Simulation summary

ωB97M-V/C-PCM//B3LYP-D4 predicts that the HF-promoted aqueous-phase hydrolysis of the Si-O linkage in the Si(OSiH3)F2-OSiH3 cluster representing SiO2 (associative attack at 1 molar etchant, with 3 more water molecules included explicitly) (remark: this method missed its lab check) has a G(reactant complex) − G(separated reactants) at 25 °C of 38.4 kJ/mol, a free energy of the Si–O bond-forming transition state TS1 relative to the isolated reactants at 25 °C of 50.7 kJ/mol, a relative Gibbs energy of intermediate 1 (adduct, 25 °C, separated reactants = 0) of 47.7 kJ/mol, a ΔG(TS2, 2 H transfers) vs. separated reactants at 25 °C of 76.3 kJ/mol, a second-intermediate free energy referenced to the free reactants (adduct, 25 °C) of 54.0 kJ/mol and a Gibbs energy of the third reaction intermediate (adduct) minus the summed Gibbs energies of the individual reactants at 25 °C of 63.5 kJ/mol.